Relaxed structures from a DFT study of interstitial H near the interface of amorphous Al2O3 on bixbyite In2O3(001)

They can include metastable forms and reference structures, such as a clean host or a free molecule. Learned potentials proposed many of the starting structures, and made any amorphous part.

A periodic cell (Al44HIn48O138, charge +1), relaxed in r2SCAN:
231
Lattice="10.1571 0 0 0 10.1571 0 0 0 26.5713" pbc="T T T"
O 6.486 4.046 0.119
O 1.992 4.513 0.295
O 3.9 9.499 0.353
In 2.706 7.796 0.955
In 7.895 2.719 1.112
In 0.106 4.977 1.099
In 7.623 7.779 1.144
In 0.234 9.856 1.061
In 5.316 0.597 1.245
In 2.724 2.785 1.257
In 5.381 5.454 1.282
O 9.339 1.265 2.091
O 1.227 6.456 2.142
O 6.331 9.119 2.135
O 4.222 4.051 2.235
O 4.032 6.815 2.345
O 1.742 9.194 2.411
O 8.756 4.152 2.484
O 6.824 6.365 2.534
O 9.098 8.682 2.468
O 3.692 1.352 2.554
O 6.529 1.765 2.626
O 1.391 3.652 2.694
In 7.851 0.145 3.319
In 2.681 5.266 3.317
In 0.506 7.785 3.646
In 9.996 2.69 3.683
In 5.543 7.785 3.672
In 4.946 2.698 3.766
In 2.688 0.172 3.994
In 7.819 5.247 4.064
O 1.374 1.722 4.836
O 6.47 3.702 4.832
O 9.135 6.831 4.802
O 4.029 8.748 4.765
O 8.765 1.288 4.871
O 3.684 4.162 4.911
O 1.757 6.378 4.884
O 6.818 9.216 4.855
O 6.345 6.462 5.242
O 1.276 9.129 5.212
O 4.124 1.358 5.282
O 9.235 4.052 5.264
In 0.182 0.516 6.219
In 2.711 2.728 6.22
In 7.805 2.718 6.228
In 5.247 4.921 6.238
In 0.187 5.607 6.218
In 2.698 7.799 6.215
In 7.784 7.803 6.202
In 5.257 9.989 6.203
O 6.362 1.386 7.185
O 1.296 4.072 7.212
O 4.126 6.461 7.201
O 9.214 9.14 7.177
O 1.749 1.304 7.587
O 9.145 1.747 7.641
O 6.823 4.146 7.563
O 8.761 6.385 7.55
O 6.442 8.775 7.623
O 3.673 9.228 7.551
O 4.049 3.682 7.679
O 1.37 6.838 7.656
In 7.782 0.19 8.387
In 2.713 5.263 8.428
In 4.895 7.816 8.737
In 9.98 7.809 8.748
In 0.532 2.723 8.753
In 5.599 2.726 8.769
In 2.722 0.2 9.101
In 7.796 5.274 9.08
O 9.149 3.693 9.847
O 6.442 6.855 9.831
O 6.826 1.298 9.945
O 1.364 8.792 9.88
O 8.749 9.248 9.934
O 4.052 1.764 9.954
O 1.755 4.147 9.997
O 3.667 6.398 9.968
O 6.387 4.091 10.311
O 9.219 6.467 10.327
O 4.136 9.177 10.328
O 1.291 1.395 10.363
In 5.24 0.554 11.322
In 7.818 2.744 11.255
In 0.182 4.908 11.276
In 5.267 5.633 11.271
In 2.711 7.846 11.276
In 7.754 7.825 11.252
In 0.159 10.023 11.279
In 2.708 2.713 11.357
O 4.174 4.056 12.23
O 1.278 6.455 12.298
O 6.319 9.163 12.307
O 9.245 1.42 12.373
O 6.474 1.817 12.628
O 8.798 4.154 12.589
O 6.794 6.433 12.583
O 9.127 8.798 12.621
O 4.051 6.932 12.688
O 1.7 9.206 12.667
O 1.421 3.687 12.806
O 3.638 1.333 12.867
In 7.774 0.178 13.385
In 2.785 5.324 13.381
In 0.442 7.746 13.767
In 4.964 2.72 13.851
In 10.021 2.751 13.917
In 5.514 7.857 13.922
In 7.902 5.394 14.043
In 2.55 0.092 14.266
O 8.917 7.04 14.78
O 6.603 3.793 14.865
O 4.087 4.53 14.888
O 4.143 9.095 15.014
O 1.046 1.385 15.086
O 7.031 9.157 15.057
O 8.698 0.955 15.25
H 7.278 3.191 15.207
O 2.021 6.271 15.19
O 5.751 1.308 15.264
O 9.237 4.155 15.267
O 6.241 6.384 15.293
O 1.112 8.861 15.488
Al 7.93 7.929 15.95
Al 10.135 0.098 16.099
Al 4.664 0.189 16.148
Al 5.785 4.861 16.117
Al 7.169 0.669 16.156
O 1.547 3.842 16.306
Al 2.98 4.925 16.252
O 3.283 1.193 16.361
Al 10.129 4.741 16.644
Al 1.546 7.317 16.628
Al 1.825 2.072 16.759
O 9.06 9.018 16.918
O 0.003 6.46 17.132
O 4.521 4.128 17.196
O 7.265 4.836 17.289
O 5.947 10.009 17.341
O 7.093 7.557 17.447
O 0.601 0.988 17.549
O 7.367 1.867 17.553
O 2.745 6.139 17.552
O 1.343 8.372 18.127
Al 7.851 3.414 18.234
O 9.62 3.841 18.16
Al 7.46 6.179 18.448
Al 9.722 8.077 18.382
O 2.314 2.808 18.45
O 4.182 8.51 18.548
Al 4.059 3.172 18.603
Al 5.875 8.264 18.587
Al 6.492 0.83 18.809
Al 0.691 0.603 19.3
O 4.914 1.744 19.328
Al 0.864 3.523 19.274
Al 2.819 5.812 19.261
Al 2.666 8.687 19.275
O 6.061 6.58 19.42
O 8.811 6.854 19.461
O 6.877 3.884 19.647
O 6.727 9.401 19.638
O 9.628 9.468 19.628
O 2.372 0.203 19.826
O 3.994 4.525 19.766
O 1.403 5.012 19.992
O 7.681 1.405 20.113
O 0.219 2.125 20.143
O 2.473 7.227 20.311
Al 5.942 5.38 20.717
Al 8.168 9.807 20.712
Al 3.926 0.968 20.794
Al 6.535 2.575 20.948
Al 8.576 6.773 21.281
Al 9.257 2.22 21.576
O 3.152 2.467 21.57
Al 3.828 4.244 21.592
O 4.5 6.111 21.587
O 5.549 1.22 21.725
O 7.377 5.62 21.744
Al 1.646 6.194 21.654
O 5.537 3.883 21.788
O 7.85 8.341 21.817
O 3.779 9.47 21.788
O 9.174 0.494 22.038
O 10.064 6.17 22.046
O 7.79 2.931 22.136
Al 4.023 7.674 22.23
O 0.137 3.37 22.476
O 2.377 4.691 22.48
Al 1.809 2.837 22.774
O 1.508 0.962 22.942
O 2.393 7.373 22.859
Al 7.002 4.217 23.13
Al 2.961 10.141 23.208
Al 0.026 0.073 23.419
Al 10.001 4.941 23.411
Al 6.942 8.308 23.395
Al 5.748 1.191 23.475
O 5.218 7.793 23.581
O 0.128 8.573 23.97
O 6.93 10.044 23.99
O 4.13 0.926 24.126
O 6.191 2.733 24.171
O 8.482 4.67 24.197
O 6.17 5.4 24.174
O 7.969 7.386 24.462
O 1.663 3.207 24.555
O 0.9 5.876 24.564
Al 1.773 7.715 24.557
O 2.513 9.36 24.672
O 9.523 1.079 24.785
Al 4.864 6.379 24.881
O 4.108 4.585 25.191
Al 2.342 4.904 25.207
Al 7.521 5.8 25.285
Al 7.954 0.382 25.381
Al 9.467 7.791 25.413
O 3.156 6.813 25.473
Al 0.5 2.288 25.563
Al 5.277 3.294 25.564
Al 3.256 0.492 25.749
O 6.042 6.738 26.301
O 0.9 8.086 26.337
O 8.635 9.174 26.314
O 4.243 2.036 26.433
O 1.624 1.205 26.516
O 6.973 1.197 26.526
O 9.622 3.253 26.561
O 8.82 6.355 26.561

A periodic cell (Al44HIn48O138, net moment 1 μB), relaxed in r2SCAN:
231
Lattice="10.1571 0 0 0 10.1571 0 0 0 26.5713" pbc="T T T"
O 6.49 4.034 0.123
O 1.962 4.524 0.256
O 3.88 9.479 0.344
In 2.677 7.774 0.943
In 7.876 2.699 1.112
In 0.086 4.966 1.072
In 7.601 7.761 1.134
In 0.212 9.838 1.058
In 5.29 0.58 1.244
In 2.705 2.797 1.227
In 5.345 5.439 1.25
O 9.314 1.247 2.087
O 1.198 6.444 2.132
O 6.309 9.103 2.127
O 4.199 4.041 2.224
O 4.005 6.799 2.328
O 1.718 9.175 2.404
O 3.659 1.346 2.54
O 8.738 4.143 2.474
O 6.79 6.346 2.517
O 9.072 8.666 2.46
O 6.502 1.748 2.62
O 1.367 3.642 2.671
In 7.825 0.128 3.318
In 2.653 5.252 3.309
In 0.478 7.768 3.643
In 9.973 2.682 3.676
In 5.516 7.768 3.663
In 4.912 2.684 3.759
In 2.658 0.162 3.984
In 7.787 5.232 4.053
O 1.343 1.71 4.825
O 6.437 3.687 4.82
O 9.101 6.819 4.795
O 3.998 8.731 4.75
O 6.786 9.199 4.848
O 8.737 1.278 4.862
O 3.651 4.146 4.901
O 1.725 6.363 4.874
O 6.313 6.446 5.23
O 1.244 9.117 5.202
O 4.091 1.341 5.272
O 9.202 4.039 5.253
In 0.147 0.502 6.218
In 2.678 2.712 6.221
In 7.769 2.703 6.224
In 5.213 4.907 6.236
In 0.151 5.594 6.216
In 2.666 7.784 6.21
In 7.749 7.787 6.206
In 5.222 9.972 6.202
O 6.329 1.37 7.175
O 1.259 4.056 7.197
O 4.091 6.447 7.191
O 9.177 9.127 7.172
O 8.724 6.368 7.547
O 3.633 9.214 7.536
O 1.708 1.288 7.577
O 9.107 1.736 7.634
O 6.791 4.132 7.55
O 1.331 6.826 7.642
O 6.404 8.758 7.62
O 4.015 3.67 7.668
In 7.745 0.177 8.399
In 2.673 5.249 8.431
In 4.854 7.803 8.745
In 0.487 2.712 8.757
In 5.56 2.709 8.773
In 9.944 7.793 8.757
In 2.669 0.17 9.1
In 7.761 5.254 9.086
O 6.407 6.836 9.831
O 6.782 1.29 9.941
O 4.003 1.735 9.923
O 9.101 3.671 9.865
O 1.321 8.766 9.888
O 8.718 9.228 9.93
O 1.697 4.134 9.973
O 3.621 6.398 9.955
O 1.235 1.368 10.348
O 6.354 4.075 10.291
O 9.185 6.446 10.324
O 4.081 9.158 10.313
In 5.183 0.536 11.326
In 2.655 2.675 11.341
In 7.773 2.724 11.284
In 0.131 4.888 11.298
In 5.232 5.625 11.266
In 2.674 7.83 11.303
In 7.723 7.817 11.264
In 0.113 10.006 11.309
O 4.079 4.053 12.124
O 6.275 9.138 12.233
O 1.225 6.44 12.336
O 9.169 1.379 12.381
O 6.419 1.801 12.635
O 8.755 4.129 12.638
O 6.81 6.408 12.606
O 9.091 8.775 12.642
O 1.342 3.651 12.747
O 4.026 6.881 12.682
O 1.679 9.202 12.665
O 3.624 1.316 12.846
H 6.171 4.386 12.916
In 7.667 0.132 13.438
In 2.719 5.273 13.376
In 0.395 7.748 13.802
In 9.987 2.732 13.924
In 4.937 2.751 13.858
In 5.509 7.749 13.94
In 7.873 5.312 14.162
In 2.568 0.072 14.287
O 3.808 4.242 14.8
O 8.917 6.991 14.878
O 6.977 8.961 14.895
O 4.154 9.037 15.01
O 1.066 1.417 15.085
O 6.745 3.557 15.146
O 8.685 1.118 15.212
O 5.803 1.233 15.204
O 2.14 6.292 15.241
O 9.361 4.184 15.332
O 6.103 6.137 15.258
O 1.109 8.906 15.447
Al 7.253 1.978 15.81
Al 8.004 8.08 15.959
Al 4.78 0.132 16.097
Al 10.142 0.177 16.099
O 3.347 1.161 16.273
Al 6.047 4.741 16.281
Al 3.066 4.934 16.278
O 1.611 3.874 16.425
Al 1.921 2.094 16.73
Al 0.067 4.783 16.727
Al 1.687 7.317 16.66
O 9.143 9.065 16.935
O 4.635 4.093 17.119
O 0.128 6.514 17.205
O 7.481 4.879 17.409
O 7.068 7.6 17.364
O 0.635 1.082 17.536
O 7.319 2.047 17.574
O 2.87 6.132 17.631
O 5.585 9.893 17.59
O 1.478 8.513 18.023
O 9.777 3.939 18.322
Al 8.014 3.47 18.421
Al 7.604 6.324 18.412
Al 9.882 8.133 18.366
O 2.459 2.774 18.474
Al 4.179 3.199 18.56
Al 5.863 8.293 18.582
Al 6.523 0.806 18.726
O 4.152 7.999 18.988
Al 0.766 0.704 19.274
O 5.022 1.812 19.382
Al 1.105 3.586 19.36
Al 3.379 6.227 19.39
O 6.216 6.59 19.405
Al 2.607 8.718 19.357
O 8.914 6.953 19.457
O 6.83 9.399 19.606
O 9.754 9.532 19.616
O 6.941 3.902 19.726
O 4.296 4.566 19.656
O 2.467 0.27 19.768
O 7.728 1.438 20.052
O 0.309 2.19 20.172
O 1.892 4.868 20.271
O 2.112 7.319 20.294
Al 5.952 5.309 20.598
Al 8.248 9.829 20.665
Al 3.942 1.016 20.773
Al 6.498 2.562 20.92
O 4.298 6.265 21.216
Al 8.576 6.782 21.259
Al 3.695 4.247 21.421
O 3.11 2.48 21.512
Al 9.271 2.265 21.563
Al 1.67 6.167 21.638
O 5.545 1.222 21.736
O 7.318 5.674 21.738
O 5.455 3.944 21.79
O 7.909 8.369 21.803
O 3.749 9.498 21.773
O 9.182 0.535 22.022
O 10.061 6.116 22.004
O 7.767 2.946 22.111
Al 4 7.722 22.194
O 0.159 3.389 22.504
O 2.511 4.679 22.709
Al 1.839 2.859 22.816
O 1.503 0.976 22.943
O 2.407 7.357 22.859
Al 6.945 4.237 23.085
Al 2.945 -0.001 23.201
Al 6.954 8.295 23.344
Al 0.018 0.08 23.402
Al 9.963 4.954 23.403
Al 5.742 1.189 23.48
O 5.229 7.743 23.49
O 0.118 8.574 23.951
O 6.912 10.024 23.98
O 4.12 0.923 24.124
O 6.174 2.733 24.166
O 8.439 4.67 24.172
O 6.13 5.394 24.168
O 7.958 7.374 24.437
Al 1.763 7.71 24.536
O 1.671 3.15 24.599
O 0.859 5.879 24.561
O 2.502 9.358 24.657
O 9.504 1.059 24.782
Al 4.84 6.367 24.887
Al 2.338 4.873 25.138
O 4.12 4.594 25.311
Al 7.496 5.794 25.263
Al 7.936 0.358 25.374
O 3.144 6.819 25.442
Al 9.458 7.772 25.392
Al 0.478 2.257 25.572
Al 5.279 3.278 25.576
Al 3.238 0.48 25.748
O 6.029 6.743 26.287
O 0.885 8.079 26.322
O 8.618 9.151 26.303
O 4.23 2.016 26.431
O 1.602 1.177 26.526
O 6.952 1.177 26.516
O 8.798 6.343 26.543
O 9.597 3.23 26.554

A periodic cell (Al44HIn48O138, net moment 1 μB), relaxed in r2SCAN:
231
Lattice="10.1571 0 0 0 10.1571 0 0 0 26.5713" pbc="T T T"
O 6.5 4.048 0.104
O 1.962 4.519 0.26
O 3.884 9.479 0.334
In 2.678 7.777 0.944
In 7.878 2.703 1.109
In 0.087 4.965 1.079
In 7.605 7.761 1.137
In 0.213 9.84 1.059
In 5.293 0.578 1.241
In 2.707 2.792 1.232
In 5.352 5.441 1.253
O 9.314 1.25 2.083
O 1.201 6.446 2.126
O 6.311 9.103 2.125
O 4.206 4.036 2.216
O 4.008 6.798 2.322
O 1.722 9.175 2.396
O 3.664 1.342 2.535
O 8.739 4.141 2.472
O 6.796 6.345 2.515
O 9.075 8.668 2.456
O 6.507 1.75 2.61
O 1.368 3.642 2.671
In 7.825 0.129 3.317
In 2.658 5.252 3.304
In 0.478 7.765 3.639
In 9.975 2.68 3.676
In 5.515 7.767 3.661
In 4.921 2.681 3.753
In 2.663 0.156 3.98
In 7.789 5.227 4.054
O 3.998 8.73 4.747
O 1.346 1.702 4.818
O 6.444 3.676 4.826
O 9.103 6.813 4.789
O 6.786 9.203 4.85
O 8.736 1.274 4.867
O 3.657 4.143 4.892
O 1.726 6.356 4.869
O 6.315 6.443 5.226
O 1.242 9.111 5.196
O 4.105 1.34 5.271
O 9.204 4.031 5.255
In 0.143 0.492 6.209
In 2.684 2.707 6.203
In 7.774 2.697 6.233
In 5.216 4.901 6.226
In 0.156 5.588 6.208
In 2.666 7.778 6.198
In 7.753 7.786 6.194
In 5.225 9.97 6.205
O 6.33 1.361 7.222
O 1.269 4.049 7.19
O 4.093 6.436 7.185
O 9.178 9.122 7.178
O 8.728 6.367 7.54
O 3.638 9.199 7.533
O 1.711 1.277 7.562
O 6.788 4.128 7.558
O 1.338 6.818 7.643
O 6.409 8.747 7.625
O 9.1 1.723 7.657
O 4.014 3.66 7.667
In 7.742 0.16 8.408
In 2.679 5.243 8.419
In 0.516 2.702 8.731
In 4.861 7.769 8.726
In 9.945 7.784 8.744
In 5.555 2.715 8.772
In 2.655 0.147 9.073
In 7.757 5.271 9.069
O 9.144 3.7 9.819
O 4.005 1.718 9.92
O 6.408 6.831 9.851
O 1.32 8.75 9.888
O 8.716 9.227 9.945
O 6.758 1.261 10.026
O 1.718 4.13 9.982
O 3.642 6.351 9.972
O 6.385 4.054 10.308
O 9.185 6.447 10.331
O 4.069 9.11 10.291
O 1.251 1.365 10.353
In 7.872 2.698 11.162
In 5.13 0.469 11.27
In 2.682 2.695 11.319
In 0.142 4.893 11.283
In 5.254 5.589 11.29
In 2.671 7.791 11.281
In 7.724 7.809 11.265
In 0.134 9.987 11.296
O 4.142 4.012 12.21
O 1.229 6.425 12.34
O 6.304 9.242 12.27
O 9.174 1.36 12.379
O 8.738 4.105 12.631
O 6.797 6.414 12.617
O 9.116 8.743 12.646
O 4.032 6.881 12.691
O 1.692 9.178 12.666
O 3.688 1.257 12.825
O 6.583 2.088 12.822
O 1.368 3.644 12.752
H 7.043 2.712 13.414
In 2.726 5.286 13.375
In 7.764 0.074 13.468
In 0.42 7.723 13.818
In 10.009 2.744 13.919
In 4.76 2.707 13.969
In 5.507 7.746 13.953
In 7.884 5.346 14.141
In 2.557 0.035 14.286
O 3.784 4.288 14.838
O 8.925 7.001 14.894
O 6.976 8.954 14.913
O 4.145 9.022 15.036
O 1.065 1.412 15.082
O 6.723 3.548 15.103
O 8.678 1.121 15.223
O 5.793 1.222 15.198
O 2.111 6.31 15.248
O 9.341 4.189 15.323
O 6.115 6.131 15.254
O 1.104 8.912 15.464
Al 7.239 1.972 15.82
Al 8.006 8.075 15.98
Al 4.772 0.124 16.105
Al 10.143 0.175 16.114
O 3.36 1.207 16.226
Al 6.049 4.737 16.273
Al 3.034 4.953 16.306
O 1.587 3.882 16.422
Al 1.916 2.104 16.73
Al 0.038 4.787 16.728
Al 1.666 7.325 16.678
O 9.136 9.071 16.949
O 4.638 4.094 17.122
O 0.109 6.516 17.216
O 7.48 4.871 17.403
O 7.061 7.595 17.373
O 0.642 1.083 17.539
O 7.295 2.051 17.573
O 2.848 6.139 17.645
O 5.572 9.891 17.596
O 1.465 8.517 18.039
O 9.763 3.932 18.319
Al 8.004 3.461 18.431
Al 7.597 6.314 18.42
Al 9.87 8.136 18.386
O 2.456 2.783 18.462
Al 4.178 3.203 18.565
Al 5.853 8.285 18.595
Al 6.507 0.805 18.736
O 4.141 7.996 18.992
Al 0.761 0.706 19.282
O 5.01 1.809 19.379
Al 1.098 3.591 19.355
Al 3.347 6.218 19.41
O 6.208 6.588 19.407
Al 2.602 8.72 19.373
O 8.904 6.953 19.465
O 6.819 9.399 19.612
O 9.744 9.539 19.623
O 6.927 3.908 19.724
O 4.285 4.566 19.662
O 2.463 0.277 19.766
O 7.718 1.444 20.04
O 0.306 2.196 20.171
O 1.877 4.891 20.244
O 2.099 7.329 20.31
Al 5.945 5.316 20.606
Al 8.238 9.833 20.673
Al 3.94 1.017 20.779
Al 6.498 2.568 20.924
O 4.292 6.266 21.219
Al 8.572 6.784 21.272
Al 3.702 4.244 21.429
O 3.108 2.483 21.509
Al 9.277 2.271 21.573
O 5.546 1.224 21.734
O 7.313 5.676 21.737
Al 1.663 6.167 21.651
O 5.455 3.944 21.792
O 7.903 8.373 21.806
O 3.742 9.499 21.768
O 9.176 0.541 22.02
O 10.055 6.115 22.01
O 7.77 2.953 22.105
Al 3.995 7.724 22.201
O 0.159 3.394 22.505
O 2.501 4.683 22.686
Al 1.838 2.861 22.817
O 1.499 0.977 22.932
O 2.404 7.359 22.865
Al 6.946 4.237 23.092
Al 2.939 -0.001 23.2
Al 0.015 0.081 23.403
Al 9.959 4.954 23.413
Al 6.95 8.295 23.352
Al 5.741 1.188 23.481
O 5.226 7.749 23.49
O 0.112 8.574 23.945
O 6.913 10.026 23.978
O 4.116 0.926 24.115
O 6.172 2.736 24.158
O 8.435 4.667 24.174
O 6.128 5.399 24.162
O 7.956 7.369 24.435
Al 1.759 7.713 24.545
O 1.672 3.155 24.595
O 0.862 5.875 24.559
O 2.497 9.362 24.654
O 9.504 1.065 24.777
Al 4.837 6.365 24.889
Al 2.337 4.879 25.152
O 4.117 4.592 25.296
Al 7.488 5.788 25.274
Al 7.937 0.362 25.373
O 3.141 6.816 25.441
Al 9.452 7.773 25.392
Al 0.481 2.261 25.573
Al 5.28 3.28 25.573
Al 3.238 0.484 25.747
O 6.025 6.743 26.283
O 0.884 8.076 26.312
O 8.617 9.154 26.298
O 4.232 2.018 26.424
O 1.605 1.179 26.52
O 6.949 1.187 26.505
O 9.597 3.235 26.549
O 8.797 6.344 26.541

A periodic cell (Al44HIn48O138, charge -1), relaxed in r2SCAN:
231
Lattice="10.1571 0 0 0 10.1571 0 0 0 26.5713" pbc="T T T"
O 6.486 4.027 0.127
O 1.955 4.512 0.243
O 3.879 9.47 0.344
In 2.672 7.765 0.946
In 7.873 2.692 1.118
In 0.087 4.956 1.075
In 7.601 7.754 1.14
In 0.21 9.83 1.063
In 5.286 0.572 1.25
In 2.702 2.793 1.229
In 5.344 5.434 1.256
O 9.312 1.24 2.084
O 1.198 6.438 2.13
O 6.307 9.095 2.128
O 4.196 4.033 2.222
O 4.005 6.792 2.328
O 1.719 9.168 2.403
O 3.655 1.339 2.539
O 8.736 4.137 2.472
O 6.791 6.339 2.518
O 9.073 8.659 2.462
O 6.499 1.739 2.62
O 1.361 3.64 2.666
In 7.823 0.12 3.326
In 2.653 5.245 3.318
In 9.972 2.676 3.683
In 0.48 7.76 3.652
In 5.518 7.76 3.673
In 4.909 2.676 3.766
In 2.659 0.153 3.992
In 7.788 5.226 4.061
O 3.996 8.721 4.748
O 1.345 1.703 4.818
O 6.438 3.681 4.81
O 9.1 6.812 4.793
O 6.785 9.188 4.85
O 8.738 1.272 4.856
O 3.652 4.135 4.896
O 1.726 6.359 4.872
O 9.203 4.033 5.249
O 6.314 6.437 5.228
O 1.246 9.11 5.201
O 4.09 1.329 5.27
In 0.149 0.494 6.224
In 2.678 2.704 6.231
In 7.766 2.699 6.229
In 5.213 4.899 6.245
In 0.153 5.587 6.228
In 2.67 7.773 6.223
In 7.749 7.777 6.22
In 5.219 9.96 6.219
O 6.33 1.362 7.161
O 1.266 4.049 7.183
O 4.095 6.438 7.189
O 9.178 9.118 7.169
O 6.793 4.129 7.538
O 8.725 6.358 7.542
O 3.637 9.2 7.537
O 1.709 1.275 7.569
O 9.109 1.727 7.62
O 1.333 6.818 7.641
O 6.402 8.745 7.626
O 4.018 3.662 7.662
In 7.745 0.173 8.406
In 2.685 5.245 8.459
In 0.478 2.711 8.754
In 5.558 2.703 8.783
In 4.861 7.777 8.779
In 9.953 7.787 8.77
In 2.672 0.158 9.105
In 7.755 5.251 9.095
O 9.086 3.662 9.848
O 6.418 6.816 9.844
O 6.782 1.289 9.923
O 3.996 1.721 9.906
O 1.663 4.126 9.947
O 1.332 8.755 9.893
O 8.735 9.235 9.927
O 3.641 6.391 9.966
O 1.23 1.357 10.328
O 6.354 4.06 10.28
O 9.192 6.446 10.312
O 4.084 9.152 10.313
In 5.177 0.535 11.338
In 2.631 2.66 11.337
In 7.769 2.731 11.3
In 0.128 4.886 11.296
In 2.695 7.813 11.316
In 7.728 7.841 11.261
In 0.131 10.005 11.328
In 5.303 5.574 11.385
O 3.948 4.103 12.024
O 6.271 9.146 12.23
O 1.219 6.446 12.331
O 9.196 1.381 12.389
O 6.465 1.73 12.611
O 8.77 4.131 12.616
O 6.847 6.511 12.616
O 9.108 8.785 12.649
O 1.315 3.639 12.738
O 4.031 6.879 12.71
O 1.701 9.204 12.671
O 3.663 1.361 12.839
H 6.165 4.273 13.02
In 7.675 0.129 13.443
In 2.698 5.259 13.362
In 5.068 2.909 13.749
In 0.386 7.73 13.814
In 9.982 2.74 13.929
In 5.52 7.769 13.939
In 7.785 5.269 14.106
In 2.6 0.111 14.265
O 3.783 4.236 14.791
O 8.894 6.956 14.87
O 6.983 8.976 14.913
O 4.164 9.066 15.012
O 1.086 1.42 15.09
O 8.7 1.115 15.23
O 5.811 1.271 15.19
O 2.112 6.291 15.242
O 6.813 3.563 15.271
O 9.386 4.212 15.311
O 6.08 6.152 15.287
O 1.118 8.903 15.449
Al 7.262 1.964 15.841
Al 8.008 8.061 15.948
Al 4.797 0.171 16.085
Al 10.152 0.175 16.092
O 3.356 1.165 16.324
Al 6.062 4.76 16.313
Al 3.07 4.945 16.262
O 1.619 3.885 16.46
Al 1.688 7.341 16.646
Al 1.926 2.098 16.727
Al 0.072 4.802 16.711
O 9.15 9.056 16.929
O 4.633 4.111 17.127
O 0.135 6.531 17.222
O 7.49 4.908 17.448
O 7.076 7.618 17.377
O 0.634 1.087 17.536
O 7.35 2.035 17.613
O 2.888 6.156 17.623
O 5.596 9.914 17.59
O 1.482 8.528 18.026
O 9.782 3.954 18.325
Al 8.022 3.49 18.42
Al 7.607 6.35 18.43
Al 9.887 8.132 18.355
O 2.46 2.766 18.498
Al 4.175 3.199 18.55
Al 5.866 8.316 18.57
Al 6.533 0.812 18.737
O 4.161 8.019 18.998
Al 0.766 0.706 19.266
O 5.03 1.823 19.399
Al 1.101 3.584 19.355
Al 3.415 6.248 19.372
O 6.211 6.598 19.417
Al 2.606 8.722 19.357
O 8.918 6.964 19.474
O 6.829 9.402 19.615
O 9.755 9.532 19.619
O 6.947 3.892 19.741
O 4.296 4.57 19.654
O 2.464 0.27 19.782
O 7.733 1.429 20.095
O 0.301 2.187 20.17
O 1.891 4.843 20.303
O 2.121 7.308 20.285
Al 5.951 5.301 20.597
Al 8.252 9.822 20.67
Al 3.934 1.02 20.773
Al 6.485 2.558 20.927
O 4.297 6.264 21.22
Al 8.572 6.779 21.265
Al 3.675 4.25 21.412
Al 9.246 2.253 21.547
O 3.103 2.477 21.521
Al 1.667 6.163 21.63
O 5.531 1.219 21.748
O 7.315 5.67 21.744
O 5.442 3.943 21.793
O 7.904 8.364 21.812
O 3.747 9.492 21.779
O 9.183 0.526 22.032
O 10.059 6.113 22.006
O 7.752 2.938 22.127
Al 3.995 7.719 22.194
O 0.143 3.378 22.501
O 2.51 4.675 22.732
Al 1.826 2.852 22.811
O 2.4 7.353 22.856
O 1.502 0.969 22.95
Al 6.936 4.235 23.086
Al 2.945 10.152 23.204
Al 6.947 8.29 23.348
Al 0.017 0.075 23.407
Al 9.957 4.945 23.398
Al 5.738 1.186 23.486
O 5.223 7.739 23.495
O 0.114 8.568 23.955
O 6.907 10.018 23.986
O 4.119 0.913 24.134
O 6.165 2.729 24.175
O 8.434 4.668 24.174
O 6.125 5.391 24.172
O 7.952 7.371 24.442
Al 1.758 7.703 24.535
O 1.66 3.139 24.596
O 0.85 5.874 24.561
O 2.497 9.351 24.658
O 9.501 1.05 24.79
Al 4.834 6.361 24.89
Al 2.332 4.861 25.122
O 4.116 4.588 25.316
Al 7.492 5.79 25.266
Al 7.933 0.35 25.378
O 3.139 6.814 25.439
Al 9.454 7.764 25.394
Al 0.474 2.25 25.575
Al 5.273 3.272 25.583
Al 3.234 0.472 25.751
O 6.024 6.736 26.289
O 0.881 8.072 26.323
O 8.615 9.143 26.306
O 4.226 2.009 26.435
O 1.6 1.17 26.528
O 6.948 1.17 26.519
O 8.794 6.336 26.545
O 9.59 3.223 26.554
